Simulation summary

r2SCAN gives B2 CdHo a calculated density of 9.08 g/cc, an energy relative to competing phases of -65 meV/atom and a DOS at the Fermi level of 0.81 per eV per atom. r2SCAN gives SnCu2 (space group P4/nmm, no. 129) a calculated density of 8.67 g/cc, a cohesive energy per atom of 3.64 eV per atom and a DOS at the Fermi level of 0.32 per eV per atom. r²SCAN+rVV10 gives Ge8Te7S (space group R3m) a calculated density of 5.89 g/cc, an energy relative to competing phases of 48 meV/atom and a cohesive energy per atom of 3.37 eV per atom. r²SCAN+rVV10 predicts that TaCuS3 (space group Pnma, no. 62) has a calculated density of 5.82 g/cc, an energy relative to competing phases of -46 meV/atom and a cohesive energy per atom of 5.26 eV per atom. r2SCAN gives Ga3PdHg8Cu4S16 (space group I-4, no. 82) a calculated density of 6.33 g/cc, an energy relative to competing phases of 56 meV/atom and a cohesive energy per atom of 2.85 eV per atom. r2SCAN predicts that Pt3Mg2Si (space group R-3m, no. 166) has a calculated density of 11.43 g/cc, an energy relative to competing phases of -10 meV/atom, a cohesive energy per atom of 5.06 eV per atom and a DOS at the Fermi level of 0.24 per eV per atom. r2SCAN predicts that Sc8Ni7CuP8 (space group Pm) (no spin) has a calculated density of 5.37 g/cc, a cohesive energy per atom of 5.23 eV per atom and a DOS at the Fermi level of 0.294 per eV per atom. r2SCAN predicts that Ga2Pd3Sr (space group P6/mmm, no. 191) has a calculated density of 8.20 g/cc, an energy relative to competing phases of -58 meV/atom, a cohesive energy per atom of 4.11 eV per atom and a DOS at the Fermi level of 0.19 per eV per atom. r2SCAN predicts that SnCuNd2O6 (space group P21/m, no. 11) has a calculated density of 7.43 g/cc and an energy relative to competing phases of 27 meV/atom. r2SCAN predicts that SnRh2U (space group I4/mmm, no. 139) has a calculated density of 12.47 g/cc, an energy relative to competing phases of 107 meV/atom, a cohesive energy per atom of 5.47 eV per atom and a DOS at the Fermi level of 1.06 per eV per atom. r2SCAN gives ScMg7Ag24F48 (space group P-1, no. 2) a calculated density of 5.79 g/cc, an energy relative to competing phases of 30 meV/atom, a cohesive energy per atom of 3.63 eV per atom and a DOS at the Fermi level of 0.24 per eV per atom. r2SCAN predicts that Zr2N2Se (space group P63/mmc) has a calculated density of 6.27 g/cc, an energy relative to competing phases of -155 meV/atom and a cohesive energy per atom of 6.59 eV per atom. r2SCAN predicts that MoAs2 (space group C2/m, no. 12) has a calculated density of 8.02 g/cc, an energy relative to competing phases of -18 meV/atom, a cohesive energy per atom of 4.06 eV per atom and a DOS at the Fermi level of 0.32 per eV per atom. r²SCAN+rVV10 gives InAsTe3 (space group R3m, no. 160) a calculated density of 6.40 g/cc, an energy relative to competing phases of 41 meV/atom and a cohesive energy per atom of 2.82 eV per atom. r²SCANh gives Cu16TlB15Se32 (space group I-4, no. 82) a calculated density of 5.85 g/cc and an energy relative to competing phases of 26 meV/atom. r2SCAN predicts that Sc5Sb3S (space group P63/mcm, no. 193) has a calculated density of 5.39 g/cc, an energy relative to competing phases of 4 meV/atom, a cohesive energy per atom of 4.69 eV per atom and a DOS at the Fermi level of 0.62 per eV per atom.